DFT results

IGZO (P2/m), defect pair of lithium substituting for zinc and a fluorine interstitial, no cation disorder, net spin moment 3 μB in charge state +1 and 2 μB in charge state 0, charge state 0 being a metastable configuration / HSE (remark: the same atoms are lower as another defect; such values missed their lab check) / effective vibrational energy ħΩ of the charge +1 state along the +1/0 configuration coordinate: 24 meV / E(q = 0, Req of q = +1) − E(q = 0, Req of q = 0): 1.31 eV / S (q = 0, from the q = +1 geometry): 37 / effective vibrational energy ħΩ of the charge 0 state along the +1/0 configuration coordinate: 32 meV / PL band width W(0 K) for electron capture by the +1 state: 0.53 eV
monoclinic zirconia (P21/c), manganese substituting for zirconium, total spin moment of 4 μB in the +1 charge state and 3 μB in the 0 charge state / HSE (remark: the spin is unsure; such values missed their lab check) / effective vibrational energy ħΩ of the charge +1 state along the +1/0 configuration coordinate: 32 meV / E(q = 0, Req of q = +1) − E(q = 0, Req of q = 0): 1.17 eV / S (q = 0, from the q = +1 geometry): 30 / effective vibrational energy ħΩ of the charge 0 state along the +1/0 configuration coordinate: 33 meV / PL band width W(0 K) for electron capture by the +1 state: 0.54 eV